Calculated properties

Formula	Space group	Method	Remark	ΔE_mix vs. R3m LiCo3Fe3Ge4 and R3m LiCo3Fe3Si4 [meV per atom]
LiCo3Fe3SiGe3	R3m, rhombohedral	rSCAN	doubtful: it includes the strain energy of another functional's geometry	-6.728